TiCa2GeO6 [I4/m] | hybrid DFT (HSE06) | cell volume per atom: 10.7 Å³/atom
VZr2Si2 [P4/mbm] | revTPSS (remark: doubtful: it includes the strain energy of another functional's geometry) | formation energy: -0.87 eV per atom
WVO5 [C2/c] | DFT (LDA) | calculated energy gap: 0.00 eV
MoNbTe4 [P-3m1], +2% isotropic strain within the (0001) plane | optB88-vdW | mean density of states in a window of roughly ±0.4 eV centred on E_F: 0.469 states/eV per atom
SnY3N [Pm-3m] | DFT (PBEsol) | bulk modulus K: 97 GPa
Ti2Ni2In [P4/mbm] | DFT (r2SCAN) | mean density of states in a window of roughly ±0.2 eV centred on E_F: 0.553 states/eV per atom
Zn4Ag3Mn [P4/mmm] | optPBE-vdW | total magnetic moment per atom: 0.33 μB per atom
C6H14N4O4Te2 [P-1] | rVV10 | minimum optical phonon frequency ω_min at the Γ point (imaginary modes negative): 41.47 cm⁻¹